Calculations on ordered Sc0.75Al0.25N (space group I4/mmm, no. 139) ((001)-plane biaxial strain: +1%) with HSEsol yield a computed band gap of 1.31 eV.
Experimentally, CuI (F-43m) has a formation enthalpy of -67.8 kJ/mol, or -0.351 eV/atom (marshite, 298 K). With PET-MAD-S 1.6 (machine-learned potential), we obtain for zinc blende copper(I) iodide a formation energy from the elements of -0.31 eV atom⁻¹.
Calculations on KIn3As2Te2 (space group P-4m2, no. 115) with DFT-r2SCAN yield a formation energy from the elements of -0.56 eV atom⁻¹.
With DFT-r2SCAN, we obtain for intermetallic ZnLa2 (space group P4/mmm, no. 123) a ρ of 6.329 g cm⁻³, an average nearest-neighbor distance of 3.306 angstrom, a cell length a of 3.793 angstrom, a c-axis lattice parameter of 12.52 angstrom and a mean distance between the zinc site and the 12 closest atoms of 3.420 angstrom.
With GAM, we obtain for Ga4SeSTe4 (space group P1) an average volume per atom of 32.6 Å³/atom.
With DFT-HSE06, we obtain for the potassium lanthanum niobium oxide KLa2NbO6 (space group C2/m, no. 12) a computed band gap of 5.31 eV.
Calculations on intermetallic LuTiAl6 (space group P-6m2, no. 187) with PET-OMat-S (machine-learned potential) yield a Hill shear modulus of 56.20 GPa, an E_Hill of 137.6 GPa, a second-order elastic constant C11 of 155.5 GPa, a second-order elastic constant C12 of 46.29 GPa, a second-order elastic constant C13 of 51.15 GPa and a second-order elastic constant C33 of 140.9 GPa.
Calculations on intermetallic IrCo7 (space group Fm-3m, no. 225) with r2SCAN+SOC yield a net magnetic moment μ of 1.76 μB per atom.